DFT results

formula	symmetry	method	result
orthorhombic Mg₁₄ZnCrO₁₆	Pmmm	r²SCAN+U	electron effective mass for density of states calculations 2.3 mₑ; conduction band effective density of states Nc at 300 K 8.7e+19 cm⁻³; energy offset of the next same-spin conduction band 0.24 eV; spin splitting between the conduction band edges 0.29 eV; mh* 8.2 mₑ; density of states effective mass of holes 5.0 mₑ
rhombohedral K₄Au₃I	R3̄m	r²SCAN + spin-orbit coupling	valence-band spin splitting 0.00 meV; spin-splitting coefficient αVB 0.00 eV Å; spin splitting ΔCB 0.00 meV; spin-splitting strength α in the conduction band 0.00 eV Å